Formula; Symmetry; Case; Theory; Remark; Result; observed
In6Se3Te2S; Cm; -; revPBE+D3(BJ); doubtful: it includes the strain energy of another functional's geometry; ΔHf -0.42 eV atom⁻¹; -
(112̄0) Al₂CS surface; R3m, No. 160; 3.5 Å slab; PBE; -; electron affinity (EA) 3.03 eV; -
NiTiSi₄; R3̄m, No. 166; -; PBEsol; -; electronic density of states near the Fermi level (within about 0.2 eV) 0.342 states/eV per atom; -
Sc₂CSe; R3̄m, No. 166; -; PBEsol; -; computed bandgap 0.00 eV; -
MnCuSrAs₂; I4̄m2, No. 119; -; PBEsol; -; average volume per atom 19.3 Å^3/atom; -
(0001) ordered In₀.₂₅Al₀.₇₅ surface; P6₃/mmc, No. 194; 5.1 Å slab; RPBE; doubtful: it includes the strain energy of another functional's geometry; surface energy σ 0.39 J m⁻²; -
(311) fcc Cu surface; -; 4.3 Å slab; PBEsol; -; electronic density of states near the Fermi level (within about 0.2 eV) 0.350 states/eV per atom; -
Ti2ReRu; Fm-3m; W substituting for Re, 1 in 8; PET-OMat-S (machine-learned potential); -; substitution energy E_sub 1.17 eV; -
cuprite-type Ag₂O; Pn3̄m, No. 224; -; LDA; -; "a 4.640 angstrom; ρ 7.707 g/cm³; average nearest-neighbor distance ⟨dNN⟩ 2.009 angstrom; minimum interatomic distance 2.009 angstrom"; a = 4.736 Å (cubic), density = 7.14 g/cm³ (298 K)
Na3SbSe2S2; Fmm2; -; PBE; -; "harmonic average of the effective mass of holes over crystal directions 0.842 m₀; G_Hill 8.03 GPa; Hill-averaged Young's modulus 20.84 GPa; max. Γ phonon freq. (computed cell) 360.8 cm⁻¹; Poisson's ratio from the Hill-averaged bulk and shear moduli 0.298; longitudinal wave speed cL in a polycrystal 2.903 km/s"; -
(112̄0) AlGaNP surface; P3m1, No. 156; 5.3 Å slab; RPBE; -; electron affinity (EA) 4.09 eV; -
Al₆P₂Sb₃As; Cm, No. 8; -; PET-OMAD-S (machine-learned potential); -; "longitudinal wave speed cL in a polycrystal 5.325 km/s; polycrystalline transverse sound velocity 2.964 km/s; Debye temperature from elastic constants 337.0 K"; -